Computed values

crystal, case, theory, remark, band position (harmonic approximation) [cm⁻¹]
amorphous SiO2 with 4.1 OH per nm², "band of the symmetric Hf-O stretch of OH bonded to Hf (mixed with the motion of the slab's own bonds; one mode per cell) at the reacting site before the step O-H* + O-Hf(OH)3* → (O)2Hf(OH)2* + H2O (earlier: HfCl4 binds at O-H and loses Cl as HCl, then H2O replaces the grafted group's Cl with OH, releasing HCl (three times)), 1.5 nm² cell", rev-vdW-DF2, "such values missed their lab check in r2SCAN+rVV10; one small patch, and a learned potential made the glass; less sure, as it couples to atoms that were held", 694